First-principles data

Crystal, Symmetry, System, Method, Remark, Result
ZrPd5Ag2, I4/mmm, -, EV93, -, average DOS within approximately ±0.2 eV of the Fermi level 0.348 states/eV per atom
trigonal Sc2YN3, P-3m1, -, r2SCAN meta-GGA, -, average DOS within approximately ±0.4 eV of the Fermi level 0.016 states/eV per atom
ZrKTe2, -, "(11-20) film, film thickness ~8 Å, plane indexed on the ordered lattice, Rb replacing the outermost K atoms", HSE06 hybrid DFT, -, calculated energy gap 0.00 eV
tetragonal CoRuMoTi3, P4mm, "vanadium-for-Mo substitution, 1 in every 4 substituted", r2SCAN meta-GGA, -, substitution energy E_sub 0.17 eV
rhombohedral ruthenium(III) iodide, R-3, "sheet, 1 monolayer", r2SCAN+rVV10+SOC, doubtful: it includes the strain energy of another functional's geometry, ΔHf -0.35 eV per atom
hexagonal Al3CuY3Ge2(10-10) surface, P-62m, 12.0 Å thick layer, DFT (PBEsol), -, average DOS within approximately ±0.2 eV of the Fermi level 0.468 states/eV per atom
tetragonal RhYPO, P4/nmm, -, MS-B86bl, -, average DOS within approximately ±0.2 eV of the Fermi level 0.467 states/eV per atom
monoclinic B7N4P3, Cm, "sheet, 1 monolayer", PBEsol+D3, -, E_vac − E_CBM 3.11 eV
rhombohedral Y8Si3Te4Se, R-3m, "Vac_Y^{0} (next to 3 Si and 3 Te), supercell of 32 atoms", DFT (PBEsol), -, average DOS within approximately ±0.4 eV of the Fermi level 0.329 states/eV per atom
sodium titanium disulfide, -, "(11-20) film, film thickness ~10 Å", r2SCAN meta-GGA, -, vacuum work function 3.57 eV
KAuCl2, P63/mmc, "(11-20) surface, 5.0 Å film", r2SCAN meta-GGA, -, E_vac − E_VBM 6.36 eV
Ru4RhAl5, P4/mmm, "(110) surface, 8.4 Å film", DFT (PBEsol), -, average DOS within approximately ±0.2 eV of the Fermi level 0.790 states/eV per atom
titanium(III) oxide, -, "(11-20) film, ~8 Å thick, outermost O replaced by Se", v2-sregTM, -, average DOS within approximately ±0.2 eV of the Fermi level 0.523 states/eV per atom
monoclinic Rh2As2TeSe, P21, -, DFT (PBEsol), -, ΔHf -0.55 eV per atom
indium vanadate-I, -, "Zr_In (site 2 of 2), 1 in every 4 substituted", r2SCAN meta-GGA, -, substitution energy E_sub -4.46 eV
TlSe-type In0.5Ga0.5Se(100) surface, -, 8.1 Å thick layer, HSE06 hybrid DFT, -, calculated energy gap 0.00 eV
rhombohedral AuPtRh2Mg4, R-3m, "Vac_Pt^{0}, 32-atom host supercell, chemical potentials taken from the elemental phases", LAK, doubtful: it includes the strain energy of another functional's geometry, formation energy 2.37 eV
tetragonal ordered MgZr0.5Ti0.5(110) surface, P4mm, 8.4 Å thick layer, DFT-LDA, -, vacuum work function 3.73 eV
orthorhombic AlGa2Sr, Pnma, -, DFT (PBEsol), -, Debye temperature (elastic) 337.4 K
Ti3PtSi4, Pm, -, PBEsol+DMFT, -, largest lasting magnetic moment of any d shell in the paramagnetic regime 0.148 μ_B; max. instantaneous d moment 1.654 μ_B
FeCr2O4, Cmcm, "neutral Cr-on-Fe antisite, 42-atom cell", r2SCAN meta-GGA, -, net magnetic moment of the simulation cell (spin only) 0.003 μ_B; maximum atom-resolved spin moment 3.515 μ_B
NbWB, P21/m, -, r2SCAN meta-GGA, -, lattice parameter a 3.260 angstrom; unit-cell edge length b 3.179 angstrom; unit-cell edge length c 7.657 angstrom; density 12.32 g/cc; average nearest-neighbour interatomic distance 2.260 angstrom; W–neighbour distance averaged over the 9 closest atoms 2.751 angstrom
Zr2TiPd5, I4/mmm, -, r2SCAN+D3(BJ), -, ΔHf -0.72 eV per atom
orthorhombic NbY3O7, C2221, -, r2SCAN meta-GGA, -, ΔHf -3.71 eV per atom